Simulation summary

Crystal  System  Theory  Remark  Result
(101) surface of α-cristobalite SiO$_2$ with 4.9 Q³ silanols/nm²  band of the scissor of CH2 bonded to C and N (mixed with the antisymmetric deformation of CH3 bonded to C; 2 modes per cell) at the reacting site after the step O-H* + SiMe3(NEt2) → O-SiMe2(NEt2)* + CH4, 1.6 nm² surface cell  r²SCAN+rVV10  such values missed their lab check in r2SCAN+rVV10; the product may have lower forms  harmonic wavenumber (intensity-weighted mean) 1501 cm-1; harmonic wavenumber with D in place of H 1097 cm-1
H-covered Si(001)-2×1  band of the bend of SiH bonded to two Si and Sn (mixed with the bend of SiH bonded to three Si; the higher in wavenumber of 2 such; one mode per cell) at the reacting site before the step H* + H* → H2(g) (at neighbouring atoms of two dimers in one row (Si-H and Sn-H)), 2.4 nm² cell  rev-vdW-DF2  -  harmonic wavenumber 598 cm-1
a-InGaZnO$_4$ terminated by OH at an areal density of 6.9 nm⁻²  band of the bend of OH bonded to Ga and In (the 2nd highest in wavenumber of 4 such; one mode per cell) at the reacting site after the step O-H* + O-WF5* → (O)2WF4* + HF (earlier: WF6 binds at O-H and loses F as HF), 1.2 nm² surface cell  rev-vdW-DF2  such values missed their lab check in r2SCAN+rVV10; one small patch, and a learned potential made the glass; the product may have lower forms  harmonic wavenumber 1031 cm-1